Calculated properties

With ωB97M-V//ωB97X-D3(BJ), we obtain for gaseous Fe(acac)3 (name: tris(acetylacetonato)iron) (remark: not checked against measurements) a vertical electron affinity of 1.51 eV and an anion vertical detachment energy of 2.48 eV.

Calculations on gaseous V(NtBu)I3 (name: (tert-butylimido)triiodovanadium) with PBE0-D3(BJ)//ωB97X-D3(BJ) (remark: not checked against measurements; the double hybrid and the other functionals disagree; probably a little low, as the bonds to iodine come out too short) yield a vertical electron affinity of 2.61 eV and an anion vertical detachment energy of 3.34 eV.

With r2SCAN-D4//ωB97X-D3(BJ), we obtain for gaseous Ni(allyl)(hfac) (name: (allyl)(hexafluoroacetylacetonato)nickel) (remark: not checked against measurements) a vertical electron affinity of 0.94 eV, an adiabatic electron affinity of 1.47 eV and an anion vertical detachment energy of 1.61 eV.

With ωB97M-V//ωB97X-D3(BJ), we obtain for gaseous MnCp(CO)(N2) (name: carbonyl(cyclopentadienyl)(dinitrogen)manganese) (remark: not checked against measurements; a ground state's spin is unsure; spin-contaminated) a vertical electron affinity of 0.47 eV and an adiabatic electron affinity of 0.71 eV.